Compound, Space group, Functional, Density of states within about 0.2 eV of the Fermi level [states/eV per atom], Mean Fermi velocity [10⁵ m/s], Shear modulus (Hill average) [GPa], Young's modulus (Hill average) [GPa], Elastic constant C11 [GPa], Elastic constant C12 [GPa]
Ga2ZnZr, P4/mmm, HSE06, 0.227, 9.225, 73.46, 180.0, 202.3, 55.83